Simulation summary

α-Al2O3 [R-3c], N on O's site next to N on O's site, charge +2, spin 1, about C1 symmetry
functional: r2SCAN on HSE06 geometries
total net spin on aluminum atoms: 0.18 electrons
total net spin on nitrogen atoms: 1.57 electrons
total net spin on oxygen atoms: 0.25 electrons